compound & space group & system & theory & vacuum work function [eV] \\
\hline
Si2SnGe & P4/mmm & (110) surface, 5.4 Å film & PBE & 4.32 \\